We ran PBEsol on InGa5Sb2As4 (Pm) and found that its Sb-site bond length averaged over the 4 nearest neighbours is 2.644 Å.

When Al₃GaIn₂Sb₆ (Cm) is calculated with PBE, the Sb-site bond length averaged over the 4 nearest neighbours is 2.755 Å.

We ran PBE on ordered Ga₀.₇₅Al₀.₂₅Sb₀.₅As₀.₅ (Cm) and found that its Sb-site bond length averaged over the 4 nearest neighbours is 2.650 Å.

We ran PBE on ordered In₀.₄Ga₀.₆Sb (C2) and found that its Sb-site bond length averaged over the 4 nearest neighbours is 2.765 Å.

We ran PBEsol on Ga2NSb (Cm) and found that its Sb-site bond length averaged over the 4 nearest neighbours is 2.634 Å.

We ran PBE on InGa3Al2Sb6 (Cm) and found that its Sb-site bond length averaged over the 4 nearest neighbours is 2.726 Å.

We ran PBE on AlGa₂Sb₃ (Cm) and found that its Sb-site bond length averaged over the 4 nearest neighbours is 2.694 Å.

When InAl₅Sb₄As₂ (Cm) is calculated with PBEsol, the Sb-site bond length averaged over the 4 nearest neighbours is 2.680 Å.